Simulation summary

Crystal; Symmetry; Case; Functional; Remark; Result; lab value
SrB2PbSe6; R-3, #148; -; MACE-MPA-0 (machine-learned potential); without LO-TO splitting; ω_max(Γ) 609 cm^-1; -
LaOsSbO6; P312; -; r²SCAN; -; "elastic modulus C11 205.8 GPa; elastic modulus C12 191.4 GPa; elastic modulus C13 102.6 GPa; elastic modulus C33 161.3 GPa; elastic modulus C44 58.94 GPa; maximum local spin moment 1.608 μB"; -
Ta4Ru2NiAl9; P4mm, #99; biaxial ε∥ = -4.5%, (001) plane; SevenNet-l3i5 (machine-learned potential); -; "strain energy Es 32.98 meV/atom; average of the two in-plane principal stresses (tension taken as positive) -7.473 GPa"; -
RuNiCu9Al; P3m1; -; BLYP; -; DOS near EF (about ±0.4 eV) 0.600 states/eV per atom; -
Ti5Ir; P4/mmm, #123; -; vdW-DF; doubtful: it includes the strain energy of another functional's geometry; ΔE relative to C2/m 36.04 meV/atom; -
InAlS3; R3c, #161; biaxial ε∥ = -1%, (0001) plane; MACE-MPA-0 (machine-learned potential); -; V/N 20 Å³/atom; -
C4HN5; P21/c, #14; at 4 GPa; HLE16; -; calculated minimum direct energy gap 4.046 eV; -
CoSn2; I4/mcm; -2.25% uniaxial strain along [001], other dimensions held; GGA-PBEsol; -; "DOS near EF (about ±0.2 eV) 0.453 states/eV per atom; strain energy Es 6.351 meV/atom; tension-positive uniaxial stress -5.362 GPa"; -
CsCuSe; P63/mmc, #194; -; r²SCAN; -; V/N 28 Å³/atom; -
In2AlGaS4; P1, #1; -; r²SCAN; -; enthalpy of formation -0.8 eV per atom; -
MnCr2Co3; C2/m, #12; -; HISS; -; calculated band gap Eg 0.0 eV; -
Ir4In3Pb3; P2/m, #10; -; PET-MAD-S 1.6 (machine-learned potential); -; V/N 21 Å³/atom; -
tantalum diarsenide; C2/m, #12; (001) in-plane biaxial strain of +2%, no out-of-plane cell relaxation; r²SCAN; -; calculated band gap Eg 0.0 eV; -
potassium hydrogen selenite; P-1, #2; -; DFT-LDA; -; V/N 13 Å³/atom; -
Ag2CuIn; P4/mmm, #123; -; r²SCAN; -; "density 9.662 g/cm^3; mean NN distance 2.832 Å; unit cell dimension a 4.005 Å; cell length c 4.224 Å; avg. NN distance at the Ag site (12 neighbors) 2.884 Å"; -
Sn3InN; Pm-3m, #221; -; HSE; -; calculated band gap Eg 0.0 eV; -
Ba2GaNbO6; Fm-3m, #225; -; HSE; -; calculated minimum direct energy gap 4.959 eV; -
SnCdSe2; P3m1; on the lattice of PbCdSe2; GW (G0W0@HSE06); -; calculated band gap Eg 1.2 eV; -
Ga5AlN4P2; R3, #146; -; PET-OMAD-S (machine-learned potential); -; "Hill-averaged shear modulus GH 72.40 GPa; E_VRH 182.4 GPa; elastic modulus C11 235.4 GPa; elastic modulus C12 85.92 GPa; elastic modulus C13 59.74 GPa; elastic modulus C33 256.6 GPa"; -
Ga2O3; Cmcm; on the lattice of Al2O3; GW (G0W0@r2SCAN); -; calculated band gap Eg 5.1 eV; unstrained Ga2O3 (β, monoclinic): band gap 4.8 eV (approximate)
Ir3Au; P4/mmm, #123; -; PET-OMat-S (machine-learned potential); -; B0 253 GPa; -
NbVPt14; P-1, #2; -; HSE; -; DOS near EF (about ±0.4 eV) 0.590 states/eV per atom; -
α-tantalum metal; -; strained +2.25% in shear between [001] and [110]; HSE; -; "DOS near EF (about ±0.2 eV) 1.080 states/eV per atom; average Fermi velocity 7.018 10⁵ m/s"; -
Ga3AlN4; P3m1; -1.6% uniaxial strain along [0001]; GFN1-xTB (tight binding); -; V/N 13 Å³/atom; -